| Crystal | Symmetry | Case | Theory | Remark | Weakest principal silicon-29 hyperfine coupling [MHz] | Median-magnitude eigenvalue of A(²⁹Si) [MHz] | ²⁹Si HF tensor principal value A<sub>ii</sub> (largest in magnitude) [MHz] |
|---|---|---|---|---|---|---|---|
| 4H-carborundum | P6<sub>3</sub>mc | vacancy–hydrogen defect pair (V<sub>C</sub>–H<sub>i</sub>), 4H polytype, charge 0, spin 1/2, on the quasi-cubic site of C, about Cs symmetry, nucleus: Si with 4 C at 1.88 to 1.91 Å, 6.25 Å from the atom with the most spin | HSE06 hybrid DFT | the isotropic part lacks core polarization | -14.8 | -14.9 | -20.6 |
| elemental silicon-I | - | gallium–vacancy pair (Ga<sub>Si</sub>–V<sub>Si</sub>), charge -1, spin 1, about C3v symmetry, nucleus: Si with 4 Si at 2.35 to 2.37 Å, 2.37 Å from the atom with the most spin, mean of 6 alike | HSE06 hybrid DFT | the isotropic part lacks core polarization | -6.22 | -7.03 | -13.2 |
| beta-Si3N4 | P63/m | Mg on Si's site next to interstitial H, charge 0, spin 1/2, about Cs symmetry, nucleus: Si with 4 N at 1.71 to 1.73 Å, 1.73 Å from the atom with the most spin | HSE06 hybrid DFT | the isotropic part lacks core polarization | 25.7 | 25.8 | 26.9 |
| alpha-quartz silicon(IV) oxide | P3<sub>2</sub>21 | fluorine–fluorine defect pair (F<sub>O</sub>–F<sub>O</sub>), charge -1, spin 1/2, about C1 symmetry, nucleus: Si with 1 F at 1.65 Å, 2 O at 1.70 Å and 1 Si at 2.35 Å, part of the defect and with the most spin | HSE06 hybrid DFT | this charge is never the stable one; the isotropic part lacks core polarization | -537 | -549 | -667 |
| zinc-blende Si<sub>0.5</sub>Ge<sub>0.5</sub> | - | vacancy–fluorine defect pair (V<sub>Ge</sub>–F<sub>i</sub>), an ordered alloy, charge -2, spin 1/2, about Cs symmetry, nucleus: Si with 1 F at 1.62 Å and 3 Si at 2.33 to 2.34 Å, part of the defect, 4.12 Å from the atom with the most spin | HSE06 hybrid DFT | the isotropic part lacks core polarization | -0.18 | 0.29 | -1.24 |